DFT results

We ran PBE0-D3(BJ)//ωB97X-D3(BJ) on an intermediate of the gas-phase ligand exchange PtH2(MeCp)(CH3) + AlH3 → PtH3(MeCp) + AlH2(CH3) (on the singlet surface, new bonds made with the old ones still present) (remark: not checked against measurements) and found that its enthalpy at 298 K relative to the separated reactants is -41.7 kJ/mol.
We ran PBE0-D3(BJ)//ωB97X-D3(BJ) on the product complex of the gas-phase abstraction Co(tmeda)Cl2 + O → Co(CH3N(CH2)CH2CH2N(CH3)CH3)Cl2 + OH (quartet; tmeda: tetramethylethylenediamine) (remark: not checked against measurements) and found that its enthalpy at 298 K relative to the separated reactants is -308.4 kJ/mol.
When an intermediate of the gas-phase silylation Hf(N(CH3)2)4 + SiH2Cl2 → Hf(N(CH3)2)3(SiHCl2) + HN(CH3)2 (singlet electronic state, Hf still bonded to N and H newly bonded to N, no other reacting bonds present) is calculated with ωB97M-V//ωB97X-D3(BJ) (remark: not checked against measurements), the enthalpy at 298 K relative to the separated reactants is -10.7 kJ/mol.
When an intermediate of the gas-phase protolysis SiH(N(CH3)2)3 + HBr → SiHBr(N(CH3)2)2 + HN(CH3)2 (singlet electronic state, Si still bonded to N and H newly bonded to N, no other reacting bonds present) is calculated with ωB97M-V//ωB97X-D3(BJ) (remark: not checked against measurements), the enthalpy at 298 K relative to the separated reactants is -58.0 kJ/mol.
When the complex formed between NbI5 and SiCl3 prior to the gas-phase abstraction yielding NbI4 and SiCl3I (in the doublet electronic state) is calculated with PBE0-D3(BJ)//ωB97X-D3(BJ) (remark: not checked against measurements), the enthalpy at 298 K relative to the separated reactants is -25.7 kJ/mol.
When the reactant complex of the gas-phase ligand exchange BCl3 + Si(CH3)3(N(CH3)2) → BCl2N(CH3)2 + SiCl(CH3)3 (singlet) is calculated with PBE0-D3(BJ)//ωB97X-D3(BJ) (remark: not checked against measurements), the enthalpy at 298 K relative to the separated reactants is -107.0 kJ/mol.
When the product complex of the gas-phase abstraction SiH(N(CH3)2)3 + F → SiH(N(CH2)(CH3))(N(CH3)2)2 + HF (doublet) is calculated with PBE0-D3(BJ)//ωB97X-D3(BJ) (remark: not checked against measurements), the enthalpy at 298 K relative to the separated reactants is -222.0 kJ/mol.
We ran r2SCAN-D4//ωB97X-D3(BJ) on the product complex of the gas-phase abstraction Ti(N(CH3)2)3Cp + OH → Ti(CH3NCH2)(N(CH3)2)2Cp + H2O (in the doublet electronic state) (remark: not checked against measurements) and found that its enthalpy at 298 K relative to the separated reactants is -166.0 kJ/mol.